Within HSE06 ΔSCF on r2SCAN+rVV10 geometries, a surface Al atom (bonded to 4 O, and to O of the adsorbate; 1.2 Å below the adsorbate-free surface's top heavy atom) beside adsorbed atomic O on amorphous Al2O3 with 7.2 OH per nm² (coverage 0.90 per nm²) (remark: one small patch, and a learned potential made the glass; the surface is metastable, as it has a lower form; at best metastable, as a reacted form is lower; a bond of the surface opens) is found to have an E_B(Al 2p3/2) − E_B(substrate Al 2p3/2) of -0.10 eV.

A surface Al atom (bonded to 6 Ru and 3 Al, and to C of the adsorbate; level with the adsorbate-free surface's top heavy atom) beside reacted CF (split into C (on Al and Ru) and F (on Al and Ru)) on clean RuAl(110) (1.00 nm⁻² coverage) was studied in r2SCAN ΔSCF on r2SCAN+rVV10 geometries (remark: its lab check passed, but had no case like this; other products may be lower), where its E_B(Al 2p3/2) − E_B(substrate Al 2p3/2) equals 0.53 eV, its initial-state Al 2p3/2 chemical shift referenced to the substrate signal equals 0.70 eV and its final-state contribution to the Al 2p3/2 core-level shift relative to the substrate peak equals -0.17 eV.

Within HSE06 ΔSCF on r2SCAN+rVV10 geometries, a surface Al atom (bonded to 3 N, and to Cl of the adsorbate; level with the adsorbate-free surface's top heavy atom; Al-N 1.84 to 1.92 Å, Al-adsorbate Cl 2.28 Å; one of 2 alike) beside intact adsorbed ZrCl4 on clean AlN(10-10) (1.08 nm⁻² coverage) (remark: its lab check passed, but had no case like this) is found to have an E_B(Al 2p3/2) − E_B(substrate Al 2p3/2) of 1.29 eV.

A surface Al atom (bonded to 6 Ni and 4 Al, and to Cl of the adsorbate; level with the adsorbate-free surface's top heavy atom; one of 3 alike) beside reacted PCl3 (split into P (on Al and Ni) and 3 × Cl (on Al and Ni)) on clean NiAl(110) (1.08 nm⁻² coverage) was studied in PBEsol ΔSCF on r2SCAN+rVV10 geometries (remark: its lab check passed, but had no case like this; other products may be lower), where its E_B(Al 2p3/2) − E_B(substrate Al 2p3/2) equals 0.37 eV.